First-principles data

We ran DFT-PBEsol on hcp magnesium (+3% (0001) biaxial strain, out-of-plane dimension fixed) and found that its in-plane ρλ product is 9.746 10⁻¹⁶ Ω m², its c-axis resistivity–mean free path product is 9.186 10⁻¹⁶ Ω m² and its average in-plane normal stress (+ tensile, − compressive) is 2.355 GPa. When beta′-ZnAu (-0.5% strain applied along the [111] axis) is calculated with DFT-r2SCAN, the in-plane ρλ product is 8.166 10⁻¹⁶ Ω m² and the c-axis resistivity–mean free path product is 8.041 10⁻¹⁶ Ω m². We ran DFT-r2SCAN on VNbB (P3m1, trigonal) and found that its in-plane ρλ product is 8.114 10⁻¹⁶ Ω m² and its c-axis resistivity–mean free path product is 14.78 10⁻¹⁶ Ω m². When NbMoGe4 (P4/mmm) is calculated with DFT-PBEsol, the in-plane ρλ product is 16.33 10⁻¹⁶ Ω m², the c-axis resistivity–mean free path product is 54.71 10⁻¹⁶ Ω m², the Hill-averaged Poisson ratio is 0.187, the vL (polycrystal) is 6.315 km/s, the transverse elastic wave velocity in the polycrystal is 3.918 km/s and the Debye temperature (elastic) is 517.2 K.